Compound & Space group & System & Method & Remark & Result \\
\hline
(111)Si/SiO$_{2}$ structure & - & Si atom (bonded to 3 O at 1.62 to 1.64 Å and 1 Si at 2.45 Å; 1.3 Å from the defect's centre; 6.1 Å into the amorphous SiO2 from the interface) at an O vacancy (charge 0; 5.6 Å into the amorphous SiO2 from the interface) in a stack & PBEsol ΔSCF on HSE06 geometries & atoms' shifts narrowly missed their lab check; one small model of the interface; the frozen core made Si's shifts 12% too large in test molecules; includes this model's interface dipole & Si 2p binding energy shift with respect to the average in the interior of defect-free silicon 2.78 eV; initial-state component of the Si 2p binding-energy shift, referenced to the average peak position inside the pristine silicon 0.91 eV; screening contribution to the Si 2p binding-energy shift with respect to the average inside the silicon without the defect 1.87 eV \\
dissociative electron ionisation of an isolated Ru(CO)$_{4}$(PH$_{3}$) molecule into Ru(CO)$_{4}$⁺, neutral PH$_{3}$ and 2 outgoing electrons & - & - & B2GP-PLYP-D3(BJ)//ωB97X-D3(BJ) & not checked against measurements & reaction threshold energy from thermochemistry at 0 K 9.19 eV \\
Ru(0001) with adsorbed CH$_{3}$C(C)CHC(C)C & - & - & rev-vdW-DF2 & - & minimum adsorbate–surface C–Ru distance 1.97 Å; maximum C-C bond length within the adsorbate 1.51 Å \\
InGaZnO$_{4}$ & P2/m, No. 10 & substitutional niobium impurity at the gallium site ($\mathrm{Nb_{Ga}}$), cations ordered, energetically most favourable configuration at each charge & DFT-HSE06 & not checked against measurements & min eig(P$_{ij}$), elastic dipole tensor, q = +2, E$_{F}$ − E$_{VBM}$ = 0 (positive for expansion) 5.6 eV; P$_{2}$ (principal elastic dipole components ordered P$_{1}$ ≤ P$_{2}$ ≤ P$_{3}$, positive = expansive), q = +2, E$_{F}$ = E$_{VBM}$ 8.5 eV; maximum eigenvalue of the elastic dipole tensor P$_{ij}$ for q = +2 and E$_{F}$ = E$_{VBM}$ (positive = expansive) 18.9 eV \\
amorphous Al$_{2}$O$_{3}$ layer on beta-Ga$_{2}$O$_{3}$(-201) & - & Ga atom (bonded to 6 O at 1.94 to 2.08 Å; 7.0 Å into the β-Ga2O3 from the interface) in a stack & HSE06 ΔSCF & atoms' shifts narrowly missed their lab check; one small model of the interface; the glass has partly ordered & Ga 2p core-level shift relative to the mean binding energy inside the β-Ga$_{2}$O$_{3}$ -0.04 eV \\
amorphous Zn$_{2}$SiO$_{4}$ with one added Al atom & - & q = +1 e, averaged over the simulation cells & HSE06 on r2SCAN geometries & not checked against measurements; a learned potential made the glass; charge or spin leaves the guest in some cells & migration energy barrier to a distance of 10 Å, referenced to the lowest site 3.89 eV \\
the reaction CH3CH(CH3)CH3* → CH3CH(CH2)CH3* + H* on Al/Co-terminated CoAl(110) & - & - & RPBE//rev-vdW-DF2 & the reactant is unbound in this method, so this means little & reaction barrier measured from the adsorbed reactant 0.85 eV \\
amorphous In-Ga-Zn oxide (In:Ga:Zn = 4:2:3) & - & In atom (neighbours O at 2.07, 2.09, 2.11 and 2.18 Å; nearest metal Zn at 3.25 Å; 2.33 Å from the defect) at an O vacancy (charge +1; the missing O was bonded to 1 In, 1 Ga and 1 Zn; nearest metals Ga at 1.7 Å, In at 2.3 Å, Zn at 2.4 Å, In at 2.9 Å and Zn at 3.2 Å) & LAK on r2SCAN geometries & a learned potential made the glass; it may ionize in a larger cell; this form is never the stable one in HSE06 & integrated s spin density within the atom's PAW sphere 0.007 electrons; atomic p spin population (PAW sphere) 0.004 electrons; d spin density integrated over the atom's PAW sphere 0.006 electrons \\
LaGa$_{6}$ & P4/nbm, No. 125 & r2SCAN-relaxed structure & DFT-HSE06 & - & average carrier speed at the Fermi level 10.4 ×10⁵ m/s \\
Mo(110) at a terrace loading of 0.9 O/nm² & - & etch step *MoO + *O → MoO2(g) (the Mo is an adatom, and takes O from the terrace), surface area of 1.12 nm² per cell & r2SCAN+rVV10 & other bonds change too; the open-shell product is less sure & ZPE correction to the reaction energy with products fully separated -0.04 eV \\
C & Fd-3m & Pt on C's site, charge -1, 3 unpaired electrons & HSE06 (partly with r2SCAN force constants) + T-matrix & not checked against measurements; leaves out scattering by the defect's spin or reorientation; from a small supercell, whose images affect the defect strongly & resonance frequency for phonon scattering 4.6 THz \\
the gas-phase reaction V(SH)4 → V(SH)3 + SH & - & - & ωB97M-V//PBE0-D3(BJ) & not checked against measurements; unsure, as CCSD(T) disagrees & BDE_298 232.4 kJ mol⁻¹; Gibbs free energy of reaction at 298 K and 1 bar 181 kJ mol⁻¹; Gibbs free energy of reaction at 500 K and 1 bar 147 kJ mol⁻¹; Gibbs free energy of reaction at 700 K and 1 bar 114 kJ mol⁻¹ \\
the reaction PtO(acac)* → Pt(acac)* + O* on Pt(111) & - & acac: acetylacetonate & optB88-vdW//rev-vdW-DF2 & this method puts whole depositions too far uphill & reaction energy relative to isolated adsorbed species, without coadsorbate interactions -0.06 eV \\
pre-reactive complex of the abstraction GeCl$_{2}$ + SiH$_{3}$ → GeCl + SiH$_{3}$Cl in the gas phase & - & spin multiplicity 2 & ωB97M-V//ωB97X-D3(BJ) & not checked against measurements & enthalpy at 298 K with respect to the infinitely separated reactants -112.7 kJ mol⁻¹ \\
a-In-Ga-O (cation ratio In:Ga = 1:1) & - & In atom (bonded to 5 O; to 6 O without the defect; 2.21 Å from the defect) at an O vacancy (charge 0; the missing O was bonded to 3 In and 1 Ga; nearest metals Ga at 1.8 Å, In at 1.8 Å, In at 2.2 Å, In at 2.5 Å and Ga at 3.3 Å) & DFT-r2SCAN & not checked against measurements; a learned potential made the glass; with the core hole its sign may differ & initial-state In 1s binding energy relative to the average for indium in the defect-free film 0.59 eV; initial-state ΔBE(In 1s) vs. the same atom without the defect 0.41 eV \\
one H atom filling a single Mo vacancy 1.1 Å beneath the Si-terminated (112) facet of tetragonal-phase MoSi$_{2}$ & - & H sits at the side of the vacancy, whose formation is included & rev-vdW-DF2 & this method missed its lab check on pure metals; metastable, as the impurity lies lower away from the site & substitution energy (H taken from gaseous ½ H2, Mo returned to solid Mo) 2.98 eV; E$_{seg}$ (vs. equivalent site 5.0 Å deep, negative when this site is preferred) -0.87 eV \\
NiSi & Pnma & Mg on Ni's site & optB86b-vdW on r2SCAN geometries & not checked against measurements & Mg impurity formation energy, referenced to bulk Mg and bulk Ni 2.64 eV \\
tetragonal (P42/nmc) Hf$_{0.5}$Zr$_{0.5}$O$_{2}$ doped with Al on 6.25% of the cation sites, with compensating vacancies on 1.56% and uncompensated vacancies on 3.12% of the O sites & - & unstressed, disorder represented by a single Hf$_{15}$Zr$_{15}$Al$_{2}$O$_{61}$ quasirandom cell & r2SCAN+rVV10 & - & effective coordination number (ECN) of O 3.1; mean bond length at O sites 2.104 Å \\
α-cristobalite SiO$_{2}$(101) with a surface NH$_{2}$ density of 4.9 nm⁻² & - & reaction N-H* + SiMe3(NMe2) → N-SiMe3* + HNMe2 (SiMe3(NMe2) = (dimethylamino)trimethylsilane), A = 1.63 nm² per cell & rev-vdW-DF2//r2SCAN+rVV10 & r2SCAN+rVV10 missed its lab check on barriers; the slab has a lower form; the surface is metastable, as it has a lower form & activation energy E$_{a}$ referenced to the adsorbed state 1.28 eV; E$_{TS}$ relative to the separated reactants 0.67 eV \\
the reaction SiIOC(CH3)(CHC(CH3)(O))* → acac* + SiI* on Co/Si-terminated CoSi(100) & - & acac: acetylacetonate & RPBE//rev-vdW-DF2 & close to its periodic image, so may depend on the cell's size; the saddle has no imaginary mode on a rigid slab; the barrier may be too low, as DFT didn't follow the whole path & reaction barrier measured from the adsorbed reactant 0.77 eV \\
bare silicon (100) with p(2×2) dimer buckling & - & one impact of a neutral 12 eV He atom, incident along the normal, aimed at a point 0.1 Å from the middle of the widest gap between the top atoms, on a line that passes 2.00 Å from Si 1.4 Å below the top and 0.10 Å from Si 2.7 Å below the top, slab at 0 K, depths below the host's highest atom, negative above it & r2SCAN molecular dynamics & one trajectory, not a mean & distance between the projectile and the closest atom at time 19.4 fs 1.90 Å; distance between the projectile and the closest atom at time 23 fs 2.46 Å; distance between the projectile and the closest atom at time 26.4 fs 2.73 Å; distance between the projectile and the closest atom at time 29.8 fs 2.75 Å; distance between the projectile and the closest atom at time 33.2 fs 2.92 Å; distance between the projectile and the closest atom at time 36.5 fs 3.22 Å \\
unsupported 4-cation-layer HfO$_{2}$ (001) slab cleaved from the monoclinic P21/c phase & - & 2 H$_{2}$O adsorbed on each surface per 26 Å² cell & one-shot HSE06 on r2SCAN+rVV10 orbitals and geometries & not checked against measurements & relative energy (references: bulk monoclinic P21/c and free H$_{2}$O, 0 K) 15.5 meV per cation \\
Hf$_{2}$Si & I4/mcm, No. 140 & 0.2 atomic percent excess silicon & r2SCAN + transition-state theory with r2SCAN vibrations & this method missed its lab check on diffusion in compounds; a lower path may exist & E$_{a}$(Hf, ⊥ c, 300 °C) for net transport, non-tracer 5.08 eV; common logarithm of the basal-plane net-transport diffusivity (not the tracer value) of hafnium in cm²/s at 100 °C -70.0; common logarithm of the basal-plane net-transport diffusivity (not the tracer value) of hafnium in cm²/s at 300 °C -46.1; common logarithm of the basal-plane net-transport diffusivity (not the tracer value) of hafnium in cm²/s at 400 °C -39.4; pre-exponential factor of the net-transport (non-tracer) diffusion coefficient of Hf in the basal plane 0.04 cm²/s; basal-plane activation volume ΔV* of the net-transport diffusion coefficient of Hf (not the tracer coefficient) 1.06 atomic volumes \\
Ga-doped SrHfO$_{3}$ perovskite with 1 Ga on Hf sites and 1 interstitial hydrogen per 8 f.u. & - & lowest-energy configuration found, zero stress, space group P1 & r2SCAN+rVV10 & not checked against measurements & Δr$_{max}$(O) from the ideal site 0.45 Å; average distance from H to its bonded neighbors 0.984 Å; shortest H bond length 0.984 Å; ECN of H 1 \\